Simulation summary

orthorhombic W2CoNi [Pmm2] was studied in DFT (r2SCAN), where its E_form equals 0.1 eV/atom.
Within DFT (r2SCAN), HfIrCo4 [F-43m] is found to have an E_form of -0.3 eV/atom.
tetragonal Y2ZrN3 [I4/mmm] was studied in DFT (LDA), where its E_form equals -2.1 eV/atom.
YRuSi [P4/nmm] was studied in DFT (r2SCAN), where its E_form equals -0.9 eV/atom.
Within SOGGA, LiCa3Ru2Ga6 [R3m] is found to have an E_form of -0.4 eV/atom.
Within DFT (LDA), hexagonal Al3NP2 [P6_3mc] (remark: doubtful: it includes the strain energy of another functional's geometry) is found to have an E_form of -0.7 eV/atom.
Within PET-OMat-S (machine-learned potential), monoclinic FeGe3Se2Te2 [Cm] (remark: not the ground state) is found to have an E_form of 0.0 eV/atom.
Within MACE-MPA-0 (machine-learned potential), Mg3SSe2 [P3m1] is found to have an E_form of -1.3 eV/atom.
Within PET-OMat-S (machine-learned potential), tetragonal Nb2Pt3 [I4/mmm] is found to have an E_form of -0.6 eV/atom.
PtAl4Si [P4/mmm] was studied in r²SCAN+rVV10, where its E_form equals -0.5 eV/atom.
BaCaTe2 [R3m] was studied in DFT (LDA), where its E_form equals -1.7 eV/atom.
Within DFT-PBEsol, tetragonal K4H3F [I4/mmm] is found to have an E_form of -0.8 eV/atom.
Within DFT (r2SCAN), triclinic KNaCdSiS2Se2 [P1] is found to have an E_form of -1.0 eV/atom.
monoclinic Ga4N3P [Cm] was studied in DFT (LDA), where its E_form equals -0.5 eV/atom.
Within hybrid DFT (HSE06), rhombohedral LaNi2Ga [R-3m] (remark: doubtful: it includes the strain energy of another functional's geometry) is found to have an E_form of -0.5 eV/atom.
wurtzite-derived Mg2SbN3 was studied in PET-MAD-S 1.6 (machine-learned potential), where its E_form equals -0.5 eV/atom.
Within PET-OMAD-S (machine-learned potential), PdTe2Se3 [Pm] is found to have an E_form of -0.2 eV/atom.
tetragonal Zr4CN [I-4m2] was studied in r²SCAN+SOC, where its E_form equals -1.1 eV/atom.
Within DFT-PBEsol, monoclinic Ba2Bi2O2TeS2 [C2/m] is found to have an E_form of -1.5 eV/atom.
Within WC, rhombohedral CaMg2WO6 [R3] is found to have an E_form of -2.7 eV/atom.
Within DFT-PBEsol, Mg2CdZn2Te5 [I-4m2] is found to have an E_form of -0.6 eV/atom.
kesterite MgCu2SnSe4 was studied in DFT-PBEsol, where its E_form equals -0.5 eV/atom.
trigonal Cs2LiGaCl6 [P-3m1] was studied in DFT-PBEsol, where its E_form equals -1.7 eV/atom.
tetragonal ordered MoGe0.5Si1.5 [P4/mmm] was studied in DFT (LDA), where its E_form equals -0.5 eV/atom.